DFT results

According to GGA-PBEsol, Cu₃Ag₃In₂ [#166] ((101̄0)-plane biaxial strain: +3%, cell clamped out of plane) has a mean in-plane stress, positive in tension of 6.170 GPa.
According to HSE06 hybrid DFT, La₂Ir₄GeSi₃ [#115] (biaxial ε∥ = -3.6%, (001) plane) has a theoretical band gap of 0.0 eV.
At the SevenNet-l3i5+D3(BJ) (machine-learned potential) level, BaAgNaSe₂ [#67] shows a shear modulus (Hill average) of 14.45 GPa, a Young's modulus (Hill average) of 38.50 GPa, a Poisson's ratio (Hill average) of 0.332, a longitudinal speed of sound in a polycrystal of 3.270 km/s, a transverse speed of sound in a polycrystal of 1.639 km/s and an elastic Debye temperature of 184.0 K.
At the TM level, BaNiSn3 [I4mm] (remark: doubtful: it includes the strain energy of another functional's geometry) shows an energy of formation of -0.6 eV/atom.
At the GGA-PBEsol level, W₈Pt [#139] shows a bulk modulus of 314 GPa.
According to GGA-PBEsol, BeZrIrAl [#216] has an elastic constant C44 of 89.65 GPa, a Poisson's ratio (Hill average) of 0.353, a longitudinal speed of sound in a polycrystal of 5.295 km/s, a transverse speed of sound in a polycrystal of 2.521 km/s and an elastic Debye temperature of 344.6 K.
According to SG4, ordered SnS₀.₂Te₀.₈ [#44] (at 6 GPa) has a volume of 26 Å³/atom.
According to DFT-LDA, CaPd5AlGa [Cmcm] has a density of states within about 0.4 eV of the Fermi level of 0.345 states/eV per atom.
According to r2SCAN meta-GGA, Ba₃WO₆ (tribarium tungstate) [#225] (at 15 GPa) has a volume of 16 Å³/atom.
According to PET-OMat-S (machine-learned potential), ordered Pd₅Se₀.₅S₃.₅ [#1] (uniaxial strain ∥ [010]: +1%) has a volume of 17 Å³/atom.
According to HSE06+D3(BJ), Bi5SbS4Te5 [P3m1] has a theoretical band gap of 0.6 eV.
At the DFT-LDA level, VW₃O₈ [#44] (remark: doubtful: it includes the strain energy of another functional's geometry) shows an energy relative to the Immm order of -14.12 meV/atom.
At the GGA-PBEsol level, Y₇Ni₂TeSe [#44] (+1% strain along the [001] axis, no transverse cell relaxation) (remark: doubtful: the average over energy may be far from the value at the Fermi level itself, and can even change the other way) shows a density of states within about 0.4 eV of the Fermi level of 0.919 states/eV per atom.
According to PET-MAD-S 1.6+D3(BJ) (machine-learned potential), Mg₂Cd₃Se₃Te₂ [#160] has an energy of formation of -0.9 eV/atom.
At the r2SCAN meta-GGA level, Rh₅RuAl₆ [#65] shows a density of states within about 0.4 eV of the Fermi level of 0.162 states/eV per atom, a shear modulus (Hill average) of 128.6 GPa, a Young's modulus (Hill average) of 322.2 GPa, a Poisson's ratio (Hill average) of 0.253, a longitudinal speed of sound in a polycrystal of 6.899 km/s and a transverse speed of sound in a polycrystal of 3.968 km/s.
At the evGW@r2SCAN level, K₃Zn₂F₇ [#139] shows a theoretical smallest direct gap of 11.31 eV and a median energy of the optical transitions of 21.95 eV.